Simulation summary

| Formula | Symmetry | System | Functional | Remark | Vacuum work function [eV] |
|---|---|---|---|---|---|
| Sr2Ni3(10-10) | P-3m1 | 7.0 Å thick | HSE03 | - | 2.81 |
| Pt8Ge(100) | I4/mmm | 4.1 Å thick | PBEsol | - | 5.26 |
| ThNiAl(10-10) | P-62m | 12.0 Å thick | r2SCAN | - | 2.91 |
| ordered Ta2Ga0.5Al0.5C(11-20) | P-6m2 | 6.2 Å thick | PBEsol | - | 3.86 |
| Pt3Si(001) | Pnma | 13.8 Å thick | r2SCAN | - | 5.09 |
| MgY2Se3 | I4/mmm | (100) surface, 7.9 Å film | HSE06 | - | 3.14 |
| D019 WIr3 | P63/mmc | (0001) surface, 8.8 Å film | optB88-vdW | - | 5.59 |
| Mo3MnGa2C2 | P3m1 | (11-20) surface, 4.5 Å film | r2SCAN | - | 4.02 |
| MgYAuCu | F-43m | (110) surface, 4.7 Å film | r²SCAN+D3(BJ) | - | 3.26 |
| Ag4CuS2(0001) | R-3m | 7.1 Å thick | vdW-DF3-opt2 | - | 4.79 |
| Sc3PTe(010) | P2_1/m | 7.8 Å thick | HSE06 | - | 3.41 |
| Rh2Au3Zn4(10-10) | P-3m1 | 7.4 Å thick | vdW-DF3-opt1 | - | 4.82 |
| TaW5(100) | C2/m | 9.5 Å thick | HSE06 | - | 4.06 |
| ordered YGa0.2Al0.8(101) | P4/mmm | 10.5 Å thick | HISS | - | 3.41 |
| Co2Pt2Cu(110) | Imm2 | 4.3 Å thick | SOGGA | - | 5.27 |
| Zr4Zn3Al(110) | P4/mmm | 10.8 Å thick | HSE06 | - | 3.92 |
| Ta2WMo3N4 | P4mm | (110) surface, 8.5 Å film | BEEF-vdW | - | 3.97 |
| BaCd2(110) | Imma | 11.0 Å thick | PBEsol+D3(BJ) | - | 2.93 |
| NpPd2Ge2(100) | I4/mmm | 4.1 Å thick | mBEEF | - | 4.35 |
| La4InGa2(10-11) | R-3m | 4.5 Å thick | r²SCAN+SOC | - | 2.36 |
| iron carbodiimide (FeCN2) | P6_3/mmc | (11-20)-oriented surface, 7.6 Å thick | r2SCAN | not the ground state; doubtful: the run may have ended in a false, metastable or unconverged electronic or spin state | 4.05 |
| Hf4GePN2 | P-6m2 | (11-20) surface, 8.2 Å film | v2-sregTM | - | 3.64 |
| GeSbTe3 | P21/m | sheet, 2 layers | r²SCAN+rVV10 | - | 5.01 |
| YZrBi(100) | P4/nmm | 10.8 Å thick | PBEsol | - | 3.64 |